Computed values

crystal	symmetry	system	functional	remark	defect formation energy [eV]
Ti3HfN4	Pm-3m, #221	neutral Ti-on-Hf antisite defect (TiHf), 32-atom cell, μ_i = μ_i(pure element)	SevenNet-l3i5 (machine-learned potential)	-	-0.18
Al3NP2	P3m1	neutral Al vacancy (next to 3 N and 1 P), 24-atom cell, from the pure elements	MS2	doubtful: it includes the strain energy of another functional's geometry	4.60
cubic BAs	F-43m, #216	neutral B-on-As antisite defect (BAs), 54-atom simulation cell, B-rich chemical potentials	PBE+D3	doubtful: it includes the strain energy of another functional's geometry	2.16
half-Heusler PdYSb	-	neutral Pd self-interstitial (Pd_i), 24-atom cell, μ_i = μ_i(pure element)	MACE-MPA-0 (machine-learned potential)	-	0.34
Ga3InSe2S2	P3m1, #156	neutral Ga-on-Se antisite defect (GaSe) (site 1 of 2), 32-atom cell, μ_i = μ_i(pure element)	MACE-MPA-0 (machine-learned potential)	doubtful: it includes the strain energy of another functional's geometry	2.49
ZnSnAsP	Cc	neutral P-on-Sn antisite, 32-atom cell, from the pure elements	SevenNet-l3i5 (machine-learned potential)	-	0.86
PdPtSi2	Pmc2_1, #26	neutral Pt vacancy (VPt), biaxially strained by -2% in the (001) plane (ordered-cell indices), supercell of 32 atoms, chemical potentials of the pure elements	DFT (PBE)	-	1.56
Al4PAs3	Amm2, #38	neutral P self-interstitial (P_i), 64-atom cell, μ_i = μ_i(pure element)	MACE-MPA-0 (machine-learned potential)	-	2.30